DFT results

MnMoS4 (#10)
functional: HSE06 hybrid DFT
remark: doubtful: it includes the strain energy of another functional's geometry
mixing energy relative to MnS2 and MoS2 in the R-3m structure: 47.35 meV/atom